First-principles data

According to DFT (PBEsol), tetragonal ordered Hg0.5Mg0.5C2N2S2 (space group I-4, no. 82) has a theoretical lowest direct bandgap of 2.933 eV.
According to r2SCAN meta-GGA, monoclinic Na2H2ClF3 (space group Pm, no. 6) (under biaxial strain of +1.5% in the (001) plane) has a theoretical lowest direct bandgap of 5.629 eV.
According to r²SCAN+SOC, monoclinic ordered Al0.5In0.5P0.25As0.25Sb0.5 (space group Cm, no. 8) ([100] axis strained uniaxially by -1.5%) (remark: doubtful: the gap is so narrow that the bands may be crossed or inverted) has a theoretical lowest direct bandgap of 0.062 eV.
At the r2SCAN meta-GGA level, hexagonal ordered AuGa0.5Al0.5O2 (space group P-6m2, no. 187) shows a theoretical lowest direct bandgap of 2.205 eV.
At the DD-r²SCANH level, hexagonal CdSe ([11-20] axis strained uniaxially by -1.5%) shows a theoretical lowest direct bandgap of 1.621 eV. As measured, unstrained CdSe (hexagonal, P63mc) has a band gap of 1.7 eV.
According to r2SCAN meta-GGA, rhombohedral Be2CdZn2S5 (space group R3m, no. 160) (4 GPa) has a theoretical lowest direct bandgap of 2.727 eV.
According to r²SCANh, monoclinic SrH2PbO2BrCl (space group Cm, no. 8) ([100] axis strained uniaxially by +1%) has a theoretical lowest direct bandgap of 4.438 eV.
At the evGW@r²SCAN level, rhombohedral MgInAlO4 (space group R3m, no. 160) shows a theoretical lowest direct bandgap of 5.598 eV.
At the GW (G0W0 from r²SCAN) level, K4SeTe (space group P4/mmm) shows a theoretical lowest direct bandgap of 3.824 eV.
According to DD-r²SCANH, tetragonal ScAgCr2O8 (space group I-4m2, no. 119) (7.5 GPa) has a theoretical lowest direct bandgap of 1.494 eV.
According to PBE0, wurtzite AlN (space group P6_3mc, no. 186) ([0001], [1-100] shear strain component = +1.5%) has a theoretical lowest direct bandgap of 6.496 eV. Experiment gives unstrained AlN (wurtzite, P63mc) a band gap of 6.0 eV (300 K).
At the HSE06 hybrid DFT level, cubic Ag3PSe4 (space group P-43m, no. 215) (remark: doubtful) shows a theoretical lowest direct bandgap of 0.944 eV.